Q: What does DFT (r2SCAN) give for an O vacancy (charge +2) in amorphous multicomponent oxide with In, Ga and Zn cations in a mole ratio of 5:1:6 (remark: not checked against measurements; a learned potential made the glass; with the core hole its sign may differ; some sites aren't minima in HSE06; some sites include a lasting rearrangement of the glass)?
A: The scatter (1σ) of the initial-state O 1s binding-energy shift (among 28 sites, each averaged over the O within 4 Å of the defect, relative to the same atoms without it) is 0.15 eV.

Q: What does DFT (r2SCAN) give for an O vacancy holding two H (charge +2) in non-crystalline In-Zn oxide of metal composition In:Zn = 1:5 (remark: not checked against measurements; a learned potential made the glass; with the core hole its sign may differ; some sites include a lasting rearrangement of the glass)?
A: The scatter (1σ) of the initial-state O 1s binding-energy shift (among 6 sites, each averaged over the O other than a hydroxyl's within 4 Å of the defect, relative to the same atoms without it) is 0.05 eV.

Task: estimate the DFT (r2SCAN) result for an O vacancy holding one H (charge +1) in glassy In₂O₃ (remark: not checked against measurements; a learned potential made the glass; with the core hole its sign may differ; some sites include a lasting rearrangement of the glass).
Answer: scatter (1σ) of the initial-state O 1s binding-energy shift (among 21 sites, each averaged over the O within 4 Å of the defect, relative to the same atoms without it) 0.07 eV

Task: estimate the DFT (r2SCAN) result for interstitial H (charge +1) in non-crystalline In-Zn oxide of metal composition In:Zn = 1:3 (remark: not checked against measurements; a learned potential made the glass; with the core hole its sign may differ; some sites include a lasting rearrangement of the glass).
Answer: scatter (1σ) of the initial-state O 1s binding-energy shift (among 31 sites, each averaged over the O other than a hydroxyl's within 4 Å of the defect, relative to the same atoms without it) 0.06 eV